Task: estimate the the Bethe-Salpeter equation (on r²SCAN's bands, from HSE06's gap) result for lithium tetrafluoroberyllate (Fd-3m, cubic) (gap: HSE06).
Answer: optical gap (first bright exciton, based on the HSE06 fundamental gap) 9.50 eV

Task: estimate the the Bethe-Salpeter equation (on r²SCAN's bands, from HSE06's gap) result for NbSiS2Br6 (P-1) (gap: HSE06).
Answer: optical gap (first bright exciton, based on the HSE06 fundamental gap) 2.62 eV

Task: estimate the the Bethe-Salpeter equation (on r²SCAN's bands, from HSE06's gap) result for BaMgNH (P4/nmm, tetragonal) (gap: HSE06).
Answer: optical gap (first bright exciton, based on the HSE06 fundamental gap) 2.91 eV

Task: estimate the the Bethe-Salpeter equation (on r²SCAN's bands, from HSE06's gap) result for CdSb2O6 (P-31m) (gap: HSE06).
Answer: optical gap (first bright exciton, based on the HSE06 fundamental gap) 3.60 eV

Q: What does the Bethe-Salpeter equation (on r²SCAN's bands, from HSE06's gap) give for CaBe(CO3)2 (C2, monoclinic) (gap: HSE06)?
A: The optical gap (first bright exciton, based on the HSE06 fundamental gap) is 5.80 eV.

Q: What does the Bethe-Salpeter equation (on r²SCAN's bands, from HSE06's gap) give for CdXe2Br2 (P-3m1, trigonal) (gap: HSE06)?
A: The optical gap (first bright exciton, based on the HSE06 fundamental gap) is 4.00 eV.

Task: estimate the the Bethe-Salpeter equation (on r²SCAN's bands, from HSE06's gap) result for vacancy-ordered double perovskite cesium hexabromoplatinate(IV) (gap: HSE06).
Answer: optical gap (first bright exciton, based on the HSE06 fundamental gap) 2.11 eV

Q: What does the Bethe-Salpeter equation (on r²SCAN's bands, from HSE06's gap) give for Ba4S3Cl2 (R-3m, rhombohedral) (gap: HSE06)?
A: The optical gap (first bright exciton, based on the HSE06 fundamental gap) is 3.16 eV.